Calculated properties

Calculations on RbCoO2 [I-42d] with HSE06 yield a maximum atomic magnetic moment μ_max of 2.83 μB, a μ_0M_s of 0.00 T and a FM stabilisation energy against the most favourable competing order of -272 meV per magnetic atom.
Calculations on tetragonal EuNbO₄ with HSE06 yield a maximum atomic magnetic moment μ_max of 5.92 μB, a μ_0M_s of 0.91 T and a FM stabilisation energy against the most favourable competing order of -1 meV per magnetic atom.
With r²SCAN+U, we obtain for SrFeGe₂O₆ [C2/c] a maximum atomic magnetic moment μ_max of 3.50 μB, a μ_0M_s of 0.00 T and a FM stabilisation energy against the most favourable competing order of -3 meV per magnetic atom.
With r²SCAN+rVV10, we obtain for MgV₄O₆ [C2/m] a maximum atomic magnetic moment μ_max of 1.75 μB, a μ_0M_s of 0.00 T, an absolute value of the spin polarization at EF of 0.0 % and a FM stabilisation energy against the most favourable competing order of -203 meV per magnetic atom.